Simulation summary

r²SCAN gives Sc₂V₃Ge₄ (space group No. 62) a 3d orbital population per Sc atom (occupied states) of 2.0, a centroid of the occupied Sc 3d PDOS (E_F = 0) of -2.12 eV, a 3d orbital population per V atom (occupied states) of 4.0, a centroid of the occupied V 3d PDOS (E_F = 0) of -1.67 eV, a 4s orbital population per Ge atom (occupied states) of 1.4 and a centroid of the occupied Ge 4s PDOS (E_F = 0) of -9.21 eV.
r²SCAN gives AgTiO(PO₄) (space group No. 15) a 4d orbital population per Ag atom (occupied states) of 9.9, a centroid of the occupied Ag 4d PDOS (E_VBM = 0) of -1.19 eV, a 3d orbital population per Ti atom (occupied states) of 1.9, a centroid of the occupied Ti 3d PDOS (E_VBM = 0) of -4.46 eV, a 3p orbital population per P atom (occupied states) of 1.0 and a centroid of the occupied P 3p PDOS (E_VBM = 0) of -6.54 eV.
r²SCAN gives RhSbS (space group Pbca) a 4d orbital population per Rh atom (occupied states) of 8.2, a centroid of the occupied Rh 4d PDOS (E_VBM = 0) of -2.43 eV, a 5s orbital population per Sb atom (occupied states) of 1.6, a centroid of the occupied Sb 5s PDOS (E_VBM = 0) of -9.12 eV, a 5p orbital population per Sb atom (occupied states) of 3.0 and a centroid of the occupied Sb 5p PDOS (E_VBM = 0) of -3.29 eV.
r2SCAN+U predicts that NiNp3O10 (space group P-1) has a 2p orbital population per O atom (occupied states) of 4.5 and a centroid of the occupied O 2p PDOS (E_VBM = 0) of -2.74 eV.
r2SCAN+rVV10 gives C₁₂H₂₆Cl₂N₂O₂ (space group No. 2) a 2p orbital population per C atom (occupied states) of 2.9, a centroid of the occupied C 2p PDOS (E_VBM = 0) of -4.27 eV, a 1s orbital population per H atom (occupied states) of 0.6, a centroid of the occupied H 1s PDOS (E_VBM = 0) of -4.82 eV, a 2p orbital population per O atom (occupied states) of 4.8 and a centroid of the occupied O 2p PDOS (E_VBM = 0) of -3.13 eV.
r2SCAN+rVV10 gives CdGaSbTe (space group R3m) a 4d orbital population per Cd atom (occupied states) of 10, a centroid of the occupied Cd 4d PDOS (E_VBM = 0) of -8.69 eV, a 4s orbital population per Ga atom (occupied states) of 1.2, a centroid of the occupied Ga 4s PDOS (E_VBM = 0) of -6.78 eV, a 4p orbital population per Ga atom (occupied states) of 1.9 and a 5s orbital population per Sb atom (occupied states) of 1.5.
r2SCAN+rVV10 predicts that (C₄H₄N₂)(C₆H₂O₂F₄) (space group No. 2) has a 2p orbital population per C atom (occupied states) of 2.3, a centroid of the occupied C 2p PDOS (E_VBM = 0) of -6.10 eV, a 1s orbital population per H atom (occupied states) of 0.5, a centroid of the occupied H 1s PDOS (E_VBM = 0) of -7.05 eV, a 2p orbital population per O atom (occupied states) of 4.6 and a centroid of the occupied O 2p PDOS (E_VBM = 0) of -5.15 eV.
r2SCAN+rVV10 gives BaPbI₄ (space group No. 12) a 5p orbital population per Ba atom (occupied states) of 6.0, a centroid of the occupied Ba 5p PDOS (E_VBM = 0) of -12.16 eV, a 6s orbital population per Pb atom (occupied states) of 2.0, a centroid of the occupied Pb 6s PDOS (E_VBM = 0) of -6.69 eV, a 6p orbital population per Pb atom (occupied states) of 1.6 and a 5p orbital population per I atom (occupied states) of 5.5.
r2SCAN+rVV10 predicts that Mg₂In₃Bi₂ (space group No. 12) has a 5s orbital population per In atom (occupied states) of 1.5, a centroid of the occupied In 5s PDOS (E_F = 0) of -4.88 eV, a 5p orbital population per In atom (occupied states) of 1.9, a 6s orbital population per Bi atom (occupied states) of 1.8, a centroid of the occupied Bi 6s PDOS (E_F = 0) of -10.89 eV and a 6p orbital population per Bi atom (occupied states) of 3.6.
r2SCAN+rVV10 gives C10H23NO4 (space group P-1) a 2p orbital population per N atom (occupied states) of 2.4 and a centroid of the occupied N 2p PDOS (E_VBM = 0) of -6.07 eV.
r²SCAN predicts that Ag6Au5 (space group C2/m) has a 4d orbital population per Ag atom (occupied states) of 9.9, a centroid of the occupied Ag 4d PDOS (E_F = 0) of -4.53 eV, a 5d orbital population per Au atom (occupied states) of 9.8 and a centroid of the occupied Au 5d PDOS (E_F = 0) of -4.28 eV.
r²SCAN gives La₄Mg₃Al (space group No. 166) a 5d orbital population per La atom (occupied states) of 2.6, a centroid of the occupied La 5d PDOS (E_F = 0) of -1.20 eV, a 4f orbital population per La atom (occupied states) of 0.1, a centroid of the occupied La 4f PDOS (E_F = 0) of -0.71 eV, a 3p orbital population per Al atom (occupied states) of 2.2 and a centroid of the occupied Al 3p PDOS (E_F = 0) of -1.32 eV.